V_O–N complex near the a-Al2O3/a-InGaZnO4 interface, 5.1 Å into the amorphous Al2O3 from interface 2 by HISS (remark: one site in one model; includes a wider rearrangement of the stack; a lower structure may be missing; the defect moves or rebonds away from this site; a nearby site is lower; a lower state of another sort isn't counted; an unsure charge correction; not checked against measurements) -> binding energy (positive if bound) relative to a free N atom (Fermi level at mid-gap of amorphous InGaZnO4) 3.66 eV